PET-OMat-S (machine-learned potential) run on FePTe3, neutral P vacancy (VP) in a sheet, vs. pure elements, 30 atoms/cell finished: E_f = -0.34 eV